Q: What does r²SCAN give for a neutral interstitial B atom in ThIr2Si2 (P4/nmm, tetragonal) (30 atoms per supercell, pure elements as reference)?
A: The energy of formation is 1.71 eV.

Q: What does PBEsol give for a neutral Ta-on-W antisite in TaWN2 (Pmm2, orthorhombic) (32 atoms per supercell, pure elements as reference)?
A: The energy of formation is -2.10 eV.

Task: estimate the r²SCAN result for a neutral B self-interstitial in α-B (R-3m, rhombohedral) (48 atoms per supercell, pure elements as reference).
Answer: energy of formation 5.07 eV

Task: estimate the SevenNet-l3i5 (machine-learned potential) result for a neutral Zn vacancy (site 4 of 6) in MgZn3O4 (P3m1) (48-atom cell, from the pure elements).
Answer: energy of formation 4.99 eV

Task: estimate the PBEsol result for a neutral Al-on-In antisite in ordered Sc0.5In0.25Al0.25N (Pmm2, orthorhombic) (32 atoms per supercell, pure elements as reference).
Answer: energy of formation -3.05 eV

Q: What does PET-OMat-S (machine-learned potential) give for a neutral vacancy on the As sublattice (site 1 of 2) in InAl3NAs3 (Cm, monoclinic) (32 atoms per supercell, pure elements as reference)?
A: The energy of formation is 2.22 eV.

Q: What does PBE give for a neutral interstitial Cu atom in ordered Sn1.5Ge0.5C (P3m1, trigonal) (24 atoms per supercell, pure elements as reference)?
A: The energy of formation is 1.12 eV.

Q: What does PBE give for a neutral vacancy on the Ni sublattice in Ni3Sn (P63/mmc, hexagonal) (in the nickel-rich limit, using a cell of 24 atoms)?
A: The energy of formation is 0.81 eV.

Task: estimate the PBE result for a neutral vacancy on the Si sublattice (site 1 of 3) in Si6GeC5 (P31m, trigonal) (36 atoms per supercell, pure elements as reference).
Answer: energy of formation 2.80 eV

Q: What does SevenNet-l3i5 (machine-learned potential) give for a neutral Hf vacancy (8-fold site) in Hf3TiO8 (I-42m) (24-atom cell, from the pure elements)?
A: The energy of formation is 16.23 eV.

Q: What does PBEsol give for a neutral Al vacancy in AlInPSb (Pmm2) (32-atom cell, from the pure elements)?
A: The energy of formation is 2.65 eV.

Q: What does LDA give for a neutral vacancy on the C sublattice in 2H-SiC (P63mc, hexagonal) (in the carbon-rich limit, using a cell of 36 atoms) (remark: doubtful: it includes the strain energy of another functional's geometry)?
A: The energy of formation is 4.72 eV.

Task: estimate the PBE result for a neutral In interstitial in In2PAs (P3m1) (32-atom cell, from the pure elements) (remark: doubtful).
Answer: energy of formation 2.06 eV

Task: estimate the PBEsol result for a neutral C-on-Ge antisite (next to 4 C) in GeSiC (P3m1, trigonal) (24 atoms per supercell, pure elements as reference) (remark: doubtful).
Answer: energy of formation 2.99 eV

Q: What does PBEsol give for a neutral vacancy on the O sublattice (next to 2 Ir and 1 Ru) in RuIrO4 (Cmmm, orthorhombic) (-1.5% biaxial strain in the (100) plane ({110} in the parent tetragonal cell), 24-atom supercell, referenced to the pure elements)?
A: The energy of formation is 3.54 eV.

Q: What does PET-OMat-S+D3(BJ) (machine-learned potential) give for a neutral S self-interstitial in SnPtS4 (P2/m, monoclinic) (24 atoms per supercell, pure elements as reference)?
A: The energy of formation is 1.93 eV.

Q: What does PBE+D3(BJ) give for a neutral S-on-W antisite in ordered W0.5Mo0.5SSe (P3m1, trigonal) (24 atoms per supercell, pure elements as reference)?
A: The energy of formation is 5.51 eV.

Q: What does optB88-vdW give for a neutral Ga-on-Mn antisite in MnGa4 (Im-3m, cubic) (in the manganese-rich limit, using a cell of 30 atoms) (remark: doubtful: it includes the strain energy of another functional's geometry)?
A: The energy of formation is 3.75 eV.

Q: What does PET-OMAD-S (machine-learned potential) give for a neutral vacancy on the Ag sublattice in Ag3Pd (Pm-3m, cubic) (in the silver-rich limit, using a cell of 32 atoms)?
A: The energy of formation is 1.32 eV.

Task: estimate the PBEsol result for a neutral S self-interstitial in Zn3S2Se (I-4m2, tetragonal) (biaxially strained by -1.5% in the (001) plane, supercell of 30 atoms, pure-element chemical potentials).
Answer: energy of formation 2.14 eV

Task: estimate the PBE result for a neutral vacancy on the Si sublattice in alpha-quartz SiO2 (in the silicon-rich limit, using a cell of 27 atoms).
Answer: energy of formation 15.85 eV

Task: estimate the PBEsol result for a neutral vacancy on the Si sublattice in α-MoSi2 (I4/mmm, tetragonal) (in the silicon-rich limit, using a cell of 27 atoms).
Answer: energy of formation 3.35 eV

Q: What does r²SCAN give for a neutral vacancy on the Se sublattice (6-fold site) in Ti3Se4 (P63/m, hexagonal) (in the selenium-rich limit, using a cell of 28 atoms) (remark: doubtful: it includes the strain energy of another functional's geometry)?
A: The energy of formation is 3.62 eV.

Task: estimate the SevenNet-l3i5 (machine-learned potential) result for a neutral vacancy on the Ca sublattice in CaHfNi2C2 (P-4m2, tetragonal) (24 atoms per supercell, pure elements as reference).
Answer: energy of formation 3.38 eV

Task: estimate the MACE-MPA-0 (machine-learned potential) result for a neutral vacancy on the Pt sublattice (site 1 of 2) in IrRhPt6 (P-6m2, hexagonal) (24 atoms per supercell, pure elements as reference).
Answer: energy of formation 0.86 eV

Q: What does PW91 give for a neutral vacancy on the O sublattice (site 3 of 3) in WTi3O8 (Cmmm, orthorhombic) (24 atoms per supercell, pure elements as reference)?
A: The energy of formation is 5.54 eV.

Task: estimate the r²SCAN result for a neutral vacancy on the Ti sublattice in BaTiO3 (Pm, monoclinic) (30 atoms per supercell, pure elements as reference) (remark: doubtful: it includes the strain energy of another functional's geometry).
Answer: energy of formation 15.33 eV

Task: estimate the PBEsol result for a neutral vacancy on the Si sublattice (site 13 of 15) in ordered Ge0.0625Si0.9375 (P3m1, trigonal) (in the germanium-rich limit, using a cell of 48 atoms) (remark: doubtful).
Answer: energy of formation 3.20 eV

Task: estimate the PET-OMat-S (machine-learned potential) result for a neutral vacancy on the Cr sublattice (site 2 of 4) in ordered Cr2S1.5Se1.5 (R3, rhombohedral) (30 atoms per supercell, pure elements as reference).
Answer: energy of formation 1.41 eV

Task: estimate the MACE-MPA-0 (machine-learned potential) result for a neutral vacancy on the O sublattice in HfSnO4 (F-43m, cubic) (24 atoms per supercell, pure elements as reference).
Answer: energy of formation 4.23 eV

Q: What does PBEsol give for a neutral vacancy on the Zr sublattice in gamma-ZrH (in the zirconium-rich limit, using a cell of 32 atoms)?
A: The energy of formation is 2.81 eV.

Task: estimate the PET-OMat-S (machine-learned potential) result for a neutral vacancy on the N sublattice (site 2 of 2) in delta3-MoN (in the nitrogen-rich limit, using a cell of 32 atoms).
Answer: energy of formation 2.01 eV